Simulation summary

The (110) surface of Pr3Ru4Ge13 [Pm-3n] was studied in r2SCAN, where its surface energy γ equals 1.11 J m-2.
The (22-41) facet of WNb2C3 [P-62m, no. 189] was studied in r2SCAN, where its surface energy γ equals 2.60 J m-2.
The (013) facet of Sc4CaO6 [Cmcm, no. 63] was studied in r2SCAN, where its surface energy γ equals 1.16 J m-2.
The (311) facet of NiZrGe half-Heusler (nonmagnetic calculation) was studied in r2SCAN+rVV10 (remark: may be polar), where its surface energy γ equals 2.57 J m-2.
Within r2SCAN, the (10-1) facet of WNb2Li3O6 [P-1, no. 2] (remark: may be polar) is found to have a surface energy γ of 1.84 J m-2.
Within r2SCAN+rVV10, the (110) surface of TaNbO5 [P-1] is found to have a surface energy γ of 1.13 J m-2.
The (0001) surface of Ba3Pd2 [P63/mmc] was studied in r2SCAN, where its surface energy γ equals 0.25 J m-2.
The (010) facet of InMgPTe [Pmn21, no. 31] was studied in r2SCAN+rVV10, where its surface energy γ equals 0.55 J m-2.